Cu(CO)(PF6) (P213) by r2SCAN+U+rVV10 => enthalpy of formation -2.10 eV atom⁻¹
AgCuTh2N2S2 (P-4m2) by HSE06 => enthalpy of formation -1.39 eV atom⁻¹
Ba5Nd3F19 (R3m) by r²SCAN => enthalpy of formation -4.30 eV atom⁻¹
delafossite PrCuO2 by r2SCANh => enthalpy of formation -2.44 eV atom⁻¹
Ca5Sm2Rh (C2/m) by PBEsol => enthalpy of formation -0.15 eV atom⁻¹
Ru2VIn (Fm-3m) by r2SCAN+rVV10 => enthalpy of formation -0.23 eV atom⁻¹
TlCuCd2Sb2Se2S4 (I-4) by r²SCAN => enthalpy of formation -0.49 eV atom⁻¹
AgSc2AsTe2 (R-3m) by r2SCAN+rVV10 => enthalpy of formation -1.13 eV atom⁻¹
MoRe3O8 (P2) by r²SCAN => enthalpy of formation -1.76 eV atom⁻¹
RbInSn3Ge2 (Pc) by r²SCAN => enthalpy of formation -0.09 eV atom⁻¹
BiFe2SbO6 (R3) by r2SCAN+U => enthalpy of formation -1.52 eV atom⁻¹
DyTiO2N (Pna21) by MS2 => enthalpy of formation -2.84 eV atom⁻¹